Pd3InSn2 (P-6m2) / RPA@r2SCAN / relative energy vs. the P6/mmm ordering with 60% heteroatomic pairs: 59.79 meV atom⁻¹
Sc3RhCo2 (I4/mmm), I4/mmm order with 67% unlike pairs / r²SCAN (remark: doubtful: it includes the strain energy of another functional's geometry) / total-energy difference E − E(ordered P4/mmm): -30.39 meV atom⁻¹
RhPdIn2 (Fm-3m) / r2SCAN-L / DOS within ~0.2 eV of EF: 0.527 states/eV per atom / ⟨vF⟩: 6.622 10⁵ m/s / total energy with respect to the P4/mmm structure (form 1): 3.70 meV atom⁻¹
Zr2FeIn3 (P63/mmc), on the lattice of Zr2FeAl3 / DFT-LDA / magnetic moment: 0.00 μ_B/atom
MgBeCd4S6 (Cm, monoclinic) / HSE / cell volume per atom: 22.7 A^3/atom
La2MnIr4As3 (P-4m2, tetragonal) / HSE (remark: not the ground state) / magnetic moment: 0.43 μ_B/atom
CuCo2Sn2 (Pmma, orthorhombic) / TASK / magnetic moment: 0.38 μ_B/atom
V6MoFe (P4/mmm, tetragonal) / PET-OMat-S (machine-learned potential) / Hill shear modulus: 47.28 GPa / VRH Young's modulus: 131.4 GPa / C11: 255.6 GPa / C12: 198.3 GPa / C13: 138.5 GPa / C33: 318.1 GPa
MgIn2Se2Te2 (C2, monoclinic) / HSE03 / CBM effective mass: 0.18 m₀
Ga2Al2N3Sb (Cm, monoclinic) / PET-OMAD-S (machine-learned potential) / min. optical phonon freq. at Γ (imag. as negative): 91.46 cm-1
SeO3 (Ama2, orthorhombic) / HSE06+D3 / calculated band gap Eg: 4.05 eV
CsB3S5 (P1) / PET-OMat-S (machine-learned potential) / Hill shear modulus: 10.16 GPa / VRH Young's modulus: 25.88 GPa / Poisson's ratio νH in the Hill approximation: 0.273 / longitudinal sound velocity vl (polycrystalline): 3.662 km/s / aggregate shear-wave velocity VS: 2.045 km/s / θD^el: 232.7 K
BaAg2SnSe3Te (P1, triclinic), -3% biaxial strain in the (001) plane / MS-B86bl / median optical excitation energy: 4.042 eV / E(ε) − E(0): 7.334 meV atom⁻¹ / direction-averaged in-plane stress σip (positive for tension): -1.221 GPa
PSeF3 (Pmn21), at 8 GPa / HSE06+BSE / Eb^exc of the direct-exciton ground state: 1.398 eV / photon energy of the first optically allowed exciton resonance: 3.523 eV / index of refraction n at a wavelength of 589 nm accounting for electron-hole attraction: 1.841
GaBi4Se7 (P-3m1, trigonal) / DFT-LDA / DOS within ~0.4 eV of EF: 0.237 states/eV per atom
TiZrO4 (C2/m), -1.5% uniaxial strain along [001] / r²SCAN / lowest photon energy hν with α ≥ 10 μm⁻¹: 3.838 eV / optical reflectance for 589 nm light: 15.45 % / n at 589 nm: 2.295 / extinction coefficient κ (λ = 589 nm): 0.000 / n at 193 nm: 2.290 / extinction coefficient κ (λ = 193 nm): 1.128; vs measured: TiZrO4 (Pbcn): refractive index = 2.2 (film, at 500 nm)